Computed values

Q: What does r2SCAN+rVV10 give for a Si atom (in H2ISi; bonded to 2 H and I, and to F of the surface) of reacted SiH2I2 (split into FH2ISi (with F from the slab, with no bond to the surface) and I (on Zn)) on fluorinated w-ZnO(10-10), 11.9 F nm⁻² (areal coverage of 0.75 per square nanometer) (remark: the surface is metastable, as it has a lower form; other products may be lower)?
A: The Si-H bond distance is 1.47 Å, the Si-I bond distance is 2.43 Å, the Si–F(surf) bond length is 1.63 Å and the vertical distance above the highest heavy atom of the adsorbate-free surface is 1.6 Å.

Q: What does r2SCAN+rVV10 give for a Si atom (in ClH2Si; bonded to 2 H and Cl, and to O of the surface) of reacted SiH2Cl2 (split into ClH2Si (on O) and Cl (on In)) on C-type (bixbyite) In2O3(111) without adsorbates (areal coverage of 0.56 per square nanometer) (remark: other products may be lower)?
A: The Si-H bond distance is 1.47 Å, the Si-Cl bond distance is 2.13 Å, the Si–O(surf) bond length is 1.62 Å and the vertical distance above the highest heavy atom of the adsorbate-free surface is 1.7 Å.